{"formula": "In4N2PAs", "sg": "P-42m", "case": "S_P defect, 1 in 4", "xc": "SevenNet-0 (machine-learned potential)", "substitution energy [eV]": -0.9}
{"formula": "Pb3Sn2S3Se2", "sg": "Cm", "case": "Sb_Se defect (next to 6 Pb), 1 in 6", "xc": "MACE-MPA-0 (machine-learned potential)", "substitution energy [eV]": 1.6}
{"formula": "CuSn2Sb3", "sg": "Cc", "case": "Ga_Sn defect (site 2 of 2), 1 in 12", "xc": "vdW-DF-cx", "remark": "doubtful: it includes the strain energy of another functional's geometry", "substitution energy [eV]": -0.3}
{"formula": "MgIrAgIn", "sg": "F-43m", "case": "Cu_Ag defect, 1 in 8", "xc": "HSE06", "remark": "doubtful: it includes the strain energy of another functional's geometry", "substitution energy [eV]": -0.1}